Task: estimate the DFT (r2SCAN) result for a neutral C vacancy (VC) in HfNb5C6 (hafnium niobium carbide) (space group C2/m).
Answer: E_f(V_X) for the most electronegative element X 0.18 eV and change in net spin moment caused by a single vacancy 0.00 μB

Q: What does hybrid DFT (HSE06) give for a neutral S vacancy (VS) in Ag2CuAsS4 (space group I-42m)?
A: The E_f(V_X) for the most electronegative element X is 0.52 eV and the change in net spin moment caused by a single vacancy is 0.00 μB.

Q: What does DFT (r2SCAN) give for a neutral H vacancy in GdH2 (space group Fm-3m)?
A: The E_f(V_X) for the most electronegative element X is 1.29 eV and the change in net spin moment caused by a single vacancy is 0.92 μB.